Computed values

tetragonal NdMn4Si2 [P42/mnm], temperature: 300
functional: DFT-r2SCAN
4-phonon to total scattering rate ratio for heat-carrying modes (phonon BTE, r2SCAN, 300 K): 3.1 %
phonon MFP at 50% of cumulative κ_L at 300 K from the Boltzmann transport equation with r2SCAN: 39.5 nm